Simulation summary

* amorphous Al2O3 sandwiched between TiN(001) electrodes, Al atom (bonded to 5 O at 1.76 to 2.13 Å; 4.0 Å into the amorphous Al2O3 from the electrode's outer plane) in a stack: LAK ΔSCF on r2SCAN geometries (remark: atoms' shifts narrowly missed their lab check; one small model of the interface; the stack has a lower, rebuilt form; the oxide's binding energies are probably too high) Al 2p core-level binding energy referenced to EF and calibrated against one experimental peak 76.16 eV
* m-phase HfO2(001) contacted on both sides by Ti3AlC(001), Al atom (bonded to 8 Ti at 2.66 to 2.78 Å and 1 La at 3.31 Å; bonded to the added La; 0.4 Å into the electrode from the electrode's outer plane) at La on Hf's site (2.8 Å into the monoclinic HfO2(001) from the electrode's outer plane) in a stack: PBEsol ΔSCF on r2SCAN geometries (remark: atoms' shifts narrowly missed their lab check; one small model of the interface; the stack's own moments are left out) Al 2p core-level binding energy referenced to EF and calibrated against one experimental peak 71.79 eV